[r2SCAN+rVV10] amorphous SiO2 with 4.1 F per nm², C atom (in CF2; bonded to 2 F, and to O and Si of the surface) of reacted CF2 (inserted into a surface Si-O bond), coverage 0.69 per nm² (remark: one small patch, and a learned potential made the glass; the surface is metastable, as it has a lower form; other products may be lower): minimum bond distance r_min(C–F) = 1.37 Å, longest C-F bond distance = 1.39 Å, adsorbate–surface C–O bond length = 1.35 Å, adsorbate–surface C–Si bond length = 1.92 Å, vertical position with respect to the top non-H surface atom prior to adsorption = -1.8 Å
[r²SCAN] zinc diffusion in the Ru lattice (remark: this method missed its lab check): Q (formation + migration) = 4.71 eV
[optB88-vdW on rev-vdW-DF2 geometries] bare CoSi2(111), ending in a Si-Co-Si trilayer, ordered monolayer of the amine C8H19N (R-NH2 → RNH2*, R = octyl), coverage 5.47 molecules nm⁻², 2 per surface cell (remark: this kind of calculation missed its lab check; such changes were mostly too negative; noisy by about 0.05 eV; not every molecule is bonded to the surface): work function shift relative to the uncoated surface = -2.69 eV
[ωB97M-V/SMD//B3LYP-D4] In-N bond breaking by H3PO4(aq) in InN modeled as an InF2(H2O)-NHIn(OH)2(H2O) cluster, pathway with the entering group first bound to the metal, at 1 M etchant with 3 more explicit waters (remark: this method missed its lab check; includes the metal's uptake of water; the metal may hold too few waters; forms with a further bridge, which can be much lower, were left out): free energy of the pre-reaction complex with respect to the isolated reactants at 25 °C = -93.1 kJ mol⁻¹, ΔG‡(TS1) vs. separated reactants (In–O formation, 25 °C) = -76.5 kJ mol⁻¹, Gibbs free energy of the intermediate (bond intact, new non-water ligand on the metal) relative to the separated reactants at 25 °C = -110.0 kJ mol⁻¹, ΔG(TS2, In–N cleavage + H transfer) vs. separated reactants at 25 °C = -28.0 kJ mol⁻¹, Gibbs free energy of the product complex relative to the separated reactants at 25 °C = -129.0 kJ mol⁻¹
[r²SCAN] cubic BAs (F-43m), pair made of Si replacing B and H in an interstitial position, charge 0, C3v symmetry, local vibrational mode: the 4th highest of 4, mostly of atoms other than the defect's H, in a phonon gap: squared amplitude of the normalized mass-weighted eigenvector on a Si atom 1.53 Å from the defect H = 0.72, largest single-atom fractional contribution to the kinetic energy of the mode among 4 nearby arsenic atoms = 0.15, fractional contribution of a nearby arsenic atom to the kinetic energy of the mode (2nd highest of 4 such contributions) = 0.03, mode kinetic energy fraction on the 3rd-largest contributor of 4 nearby As atoms = 0.02, modal KE fraction (nearby As, 4th highest value of 4) = 0.02
[r2SCAN+rVV10//rev-vdW-DF2] the sublimation Mg2(thd)2(dmamp)2(s) → Mg2(thd)2(dmamp)2(g), molecular crystal, space group P-1, 1 formula unit per primitive cell (remark: the same calculation in rev-vdW-DF2 missed its lab check on differences between like compounds): ΔH_sub(298 K) = 174.6 kJ mol⁻¹
[r2SCAN on HSE06 geometries] Al1 N1, pair made of S replacing N and Si replacing Al, charge +1, spin 1/2, about Cs symmetry, nucleus: Si with 3 N at 1.77 to 1.78 Å and 1 S at 2.30 Å, part of the defect and with the most spin (remark: the isotropic part lacks core polarization): isotropic hyperfine interaction with the ²⁹Si nucleus = -309 MHz, silicon-29 dipolar hyperfine coupling constant (A∥ − A_iso)/2 = -44.3 MHz
[PBEsol ΔSCF on r2SCAN+rVV10 geometries] clean (10-10) surface of β-Si3N4, surface N atom (bonded to 4 Si; 1.9 Å below the adsorbate-free surface's top heavy atom; one of 3 alike) beside intact adsorbed HNMe2, adsorbed at a surface density of 0.76 × 10¹⁴ per cm² (remark: its lab check passed, but had no case like this; a bond of the surface opens): N 1s core ionization energy (relative to the vacuum level of the surface with no adsorbate, calibrated using one experimental peak) = 404.22 eV, N 1s binding energy shift relative to the substrate peak = 0.56 eV
[rev-vdW-DF2] H-terminated In0.5Ga0.5P(001) with 2×2 periodicity, band of the antisymmetric C-H stretch of CH3 bonded to Zn (2 modes per cell) at the reacting site after the step Zn(CH3)2(g) + H* → ZnCH3* + CH4(g) (at a surface P atom; with one H on each dimer), cell area 1.3 nm² (remark: not checked against measurements; the product may have lower forms): per-cell infrared absorption intensity for light polarized normal to the surface = 1.4 km/mol
[HSE] Al7BN8 (Cm), Re on B's site, an ordered alloy (remark: a charge may not be stable): maximum stable charge state = 4 e
[rev-vdW-DF2//r2SCAN+rVV10] m-HfO2(-111), initially bare, θ(HBr) = 5.3 nm⁻², removal of one surface atom as HfBr4(g), 1.31 nm² surface cell (remark: not checked against measurements; a rebuilt layer, which a real surface needn't reach; an upper bound): removal energy at the easiest site found, with any ligands taken from the surface = 5.68 eV
[HSE06 on r2SCAN geometries] Ga_Cd-doped wurtzite CdSe (P63mc, 6.25% of Cd sites, 1.1×10²¹ cm⁻³), neutral dopant repeated periodically, cell clamped at the dopant-free r2SCAN+rVV10 lattice, SO coupling ignored (remark: not checked against measurements): E_F − E_C (rigid-band approximation, undoped host at the same electron concentration) = 1.535 eV, density of states at E_F with the host bands unperturbed and E_F shifted to give the same electron concentration = 2e+21 per eV per cm³
[harmonic transition-state theory on r2SCAN+rVV10//rev-vdW-DF2] the reaction SiH3CH3* → CH3* + SiH3* on Ru/Si-terminated CsCl-type RuSi(110) precovered with 14.4 Si per nm², 0.97 nm² cell (remark: the same calculation in rev-vdW-DF2 missed its lab check on clean surfaces' barriers; the surface itself rearranges; the layer rearranges into a higher form than its reference, and a lower one may exist): log10 of the reverse rate constant in s⁻¹ at 300 °C, per site at unit coverages = -9.7
[HSE] cubic Y2O3 (Ia-3), Ca on Y's site next to N on O's site, charge +2, spin 1, on the Y site with 6 O at a mean 2.28 Å, about C1 symmetry, nucleus: Y with 6 O at 2.16 to 2.63 Å, 3.4 Å from the atom with the most spin (remark: the isotropic part lacks core polarization): ⁸⁹Y principal hyperfine coupling constant (smallest in magnitude) = -1.77 MHz, yttrium-89 principal hyperfine coupling of intermediate magnitude = -1.78 MHz, yttrium-89 principal hyperfine coupling of greatest magnitude = -3.51 MHz
[harmonic transition-state theory on optB88-vdW//rev-vdW-DF2] the reaction Al(CH3)3F* + PtF5* → Al(CH3)2F* + Pt(CH3)F5* on Pt(111) (remark: the same calculation in rev-vdW-DF2 missed its lab check on barriers; a bond is so stretched that an adsorbate may be little more than its pieces; a lower minimum lies just before the saddle; only an estimate, as no saddle converged): log10 of the forward rate constant in s⁻¹ at 200 °C, per site at unit coverages = 1.4, log10 of the forward rate constant in s⁻¹ at 300 °C, per site at unit coverages = 3.3, log10 of the forward rate constant in s⁻¹ at 400 °C, per site at unit coverages = 4.6
[r2SCAN+rVV10] MnCl2(10-14), reaction Mn* + 2 Cl* + iPrOH(g) → Mn vacancy + MnCl(OiPr)(g) + HCl(g) at a top Mn atom (originally bonded to 5 Cl), 1.58 nm² cell (remark: this method missed its lab check on which materials etch): overall reaction energy, normalised to the number of atoms removed = 3.61 eV
[r2SCAN+rVV10] HBr on hydroxyl-covered monoclinic ZrO2 (-111) with μ1-OH, bridging OH and H2O densities of 2.3, 2.3 and 2.3 nm⁻², respectively, molecularly adsorbed at 0.75 per nm² (remark: at best metastable, as a reacted form is lower in r2SCAN+rVV10): deformation energy of the substrate = 0.04 eV, energy cost of distorting the adsorbate from its free geometry to its adsorbed geometry = 0.00 eV, adsorbate-surface interaction energy relative to the deformed fragments = -0.47 eV, adsorption energy contribution from nonlocal vdW correlation = -0.19 eV, ΔZPE of adsorption = 0.04 eV, highest harmonic wavenumber of the adsorbate = 2580 cm^-1
[ωB97X-D3(BJ)] gas-phase reaction of Al(CH3)3 with CH3C(O)OH to form Al(CH3C(O)O)(CH3)2 by proton transfer and CH4 elimination: r(Al–C) of the reacting bond in the first reactant = 1.96 Å, Mayer bond order in reactant 1 of the Al–C bond involved in the reaction = 1.05, first reactant's Hirshfeld charge on aluminum = 0.59 e, r(H-O) for the reacting bond of reactant 2 = 0.97 Å, Mayer bond order (MBO) of the reactive H–O bond in the second reactant = 0.95
[transition-state theory with Eckart tunneling on PBE0-D3(BJ)//ωB97X-D3(BJ)] protonolysis reaction WO2Cl2(g) + CH3SH(g) → WO2(CH3S)Cl(g) + HCl(g) (remark: the same calculation in ωB97M-V missed its lab check on rates): log10 k_HPL at 100 °C (k in cm³/molecule/s) = -20.4, log10 k_HPL at 200 °C (k in cm³/molecule/s) = -19.2, log10 k_HPL at 300 °C (k in cm³/molecule/s) = -18.3, log10 k_HPL at 400 °C (k in cm³/molecule/s) = -17.7
[r2SCAN with semicore states] amorphous GaZnO_x (Ga/Zn = 2/1), O atom (bonded to 2 Ga and 1 Zn at 1.85 to 1.98 Å) (the lower in coupling of 2 such), quenched, defect-free, sample ID 3 (remark: such values missed their lab check; a learned potential made the glass): ¹⁷O quadrupole coupling constant (C_Q) = 3.72 MHz
[transition-state theory on HSE06-D3(BJ)//r2SCAN+rVV10] hydroxylated rutile SnO2(110) with 4.7 terminal OH and 4.7 bridging OH per nm², reaction OH* + phenol → OPh* + H2O (surface group's replacement), 1.29 nm² surface cell (remark: not checked against measurements; sensitive to the slab's thickness): log10 of the rate coefficient in s⁻¹ for crossing the barrier out of the adsorbed state at 100 °C = -3.7, log10 of the rate coefficient in s⁻¹ for crossing the barrier out of the adsorbed state at 200 °C = -0.2, log10 of the rate coefficient in s⁻¹ for crossing the barrier out of the adsorbed state at 300 °C = 2.1, log10 of the rate coefficient in s⁻¹ for crossing the barrier out of the adsorbed state at 400 °C = 3.7
[r2SCAN with a full core hole] In-Ga-Zn oxide (amorphous, 4:1:1 metal atomic ratio), O atom (of those within 4 Å) whose 1s level changes most at an O vacancy (charge +2) (remark: such values missed their lab check; a learned potential made the glass; some sites include a lasting rearrangement of the glass): photon energy at which the O K-edge absorption cross-section rises to 0.25 Mb (mean of the 5 sites where the absorber is bonded to 3 In, 1 eV broadening, calibrated on the experimental ZnO peak) = 531.01 eV, photon energy at which the O K-edge absorption cross-section rises to 0.25 Mb (mean of the 6 sites where the absorber is bonded to 4 In, 1 eV broadening, calibrated on the experimental ZnO peak) = 531.33 eV, 4-site average of the K-shell photoabsorption threshold E_th of O in a coordination environment of 1 In, 1 Ga and 1 Zn (0.25 Mb crossing, 1 eV smearing, calibrated to the experimental ZnO peak position) = 531.56 eV, 31-site mean of the normalised first moment M_1/M_0 of the O K-edge XAS (528–548 eV integration window, 1 eV broadening, calibrated against the measured ZnO peak) = 538.32 eV, lowest O K-edge XAS centroid among 31 sites (528–548 eV window, 1 eV broadening, aligned to the experimental peak of ZnO) = 537.85 eV, centre of gravity of the oxygen K-edge X-ray absorption from 528 to 548 eV, with 1 eV broadening and the energy scale set by the measured ZnO peak, largest of 31 site values = 538.95 eV
[rev-vdW-DF2] Mo(CH2CHCH2)4* on CH2CHCH2-precovered Mo(110), 2.9 CH2CHCH2 nm⁻², surface cell area 1.75 nm² (remark: this method missed its lab check on clean surfaces; the layer rearranges into a higher form than its reference, and a lower one may exist; the search may have missed a lower arrangement of the layer; it binds differently on the clean surface): weakening of adsorption relative to the clean surface (positive if weaker) = 1.43 eV
[r2SCAN+rVV10//rev-vdW-DF2] O2(a) → 2 O(a), HfN(100), Hf/N termination (remark: not checked against measurements): ΔE_rxn (species adsorbed separately) = -3.36 eV
[r2SCAN ΔSCF on r2SCAN+rVV10 geometries] bixbyite-phase In2O3(111) after hydroxylation, with 3.4 OH/nm² in bridging positions, surface O atom (bonded to H and In, and to In of the adsorbate; accepting an H bond from O, donating an H bond to O; 0.9 Å above the adsorbate-free surface's top heavy atom) beside the adsorbed product of the step O-InMe2* + O3 → O-InMe(CH2-OOOH)* (earlier: InMe3 binds at O-H and loses Me as CH4), adsorbed at a surface density of 0.56 × 10¹⁴ per cm² (remark: its lab check passed, but had no case like this; the product may have lower forms): O 1s core ionization energy (relative to the vacuum level of the surface with no adsorbate, calibrated using one experimental peak) = 536.01 eV, O 1s binding energy shift relative to the substrate peak = 2.14 eV, O 1s BE shift from the substrate line (initial-state part only) = 1.02 eV, O 1s core-level shift from the substrate line (final-state part only) = 1.12 eV
[LAK with a full core hole on r2SCAN geometries] amorphous In-Zn oxide (In:Zn = 1:5), O atom (neighbours Zn at 1.94 Å (which has 4 O), Zn at 1.96 Å (4 O), Zn at 2.00 Å (4 O), In at 2.20 Å (6 O)), defect-free, quenched sample 1, 1 eV broadening, energy scale calibrated to ZnO's measured peak (remark: not checked against measurements; a learned potential made the glass): X-ray absorption cross-section σ at O K-edge peak 1 of 2 = 1.16 Mb, absolute height of the 2nd of 2 peaks in the oxygen K-edge absorption spectrum = 0.33 Mb
[r2SCAN+rVV10] Ge(111), with one Cl on each top Ge atom, after adsorbing 0.8 O per nm², reaction O(g) → O(surface), 1.25 nm² cell (remark: this method missed its lab check on metals; a rebuilt layer, which a real surface needn't reach): ΔE_r averaged over coverage from 0 to this value = -4.41 eV
[r²SCAN] ZnO (P63mc), Zn vacancy at the threading screw (c-type) dislocation, Burgers vector [0001], line along [0001], lowest core structure found, one defect per 10.4 Å of line (remark: not checked against measurements): ε(+1/0) − E_VBM,bulk at the core = 0.37 eV, ε(0/-1) − E_VBM,bulk at the core = 0.95 eV, charge transition level ε(0/-1) in the bulk, relative to the VBM = 0.21 eV, charge transition level ε(-1/-2) in the bulk, relative to the VBM = 0.54 eV
[optB88-vdW//rev-vdW-DF2] Al(CH3)3 on the Al-terminated (110) surface of Al3Ta precovered with 8.6 Cl/nm², surface cell area 1.4 nm² (remark: the same calculation in rev-vdW-DF2 missed its lab check on clean surfaces; the surface itself rearranges; the layer rearranges into a lower form than its reference; the layer has a lower arrangement that the search missed; may include a further rebuilding of the surface): E_ads (negative if bound) = -0.70 eV
[r2SCAN+rVV10//rev-vdW-DF2] HF adsorbed on Si-terminated TaSi2(10-12) precovered with 19.6 F per nm², 1.53 nm² cell (remark: the same calculation in rev-vdW-DF2 missed its lab check on clean surfaces; the surface itself rearranges; the layer rearranges into a lower form than its reference; the layer has a lower arrangement that the search missed; may include a further rebuilding of the surface; it binds differently on the clean surface): weakening of adsorption relative to the clean surface (positive if weaker) = -0.54 eV
[B3LYP-D4/C-PCM] the first intermediate in the aqueous cleavage of the Si-H bond of SiH(NH2)2-H (a cluster model of hydrogen-rich nitride or polysilazane) by OH⁻, 3 further explicit waters, etchant at 1 mol/L, associative path; at this point: adduct: Si(central)–H(leaving) bond length = 1.571 Å, new Si–O bond length = 1.832 Å, ∠(new ligand–central atom–leaving group) = 176 deg
[PBEsol on rescaled r2SCAN geometries] CuAl2 (I4/mcm), Ru-O pair (Ru on Cu's site and interstitial O), θ phase structure, 96-site supercell, 3.19 Å apart, sharing 2 host neighbours, O beside 4 Al (remark: not checked against measurements; may not be converged with the k-mesh): binding energy E_b (positive values indicate an attractive interaction) = 0.005 eV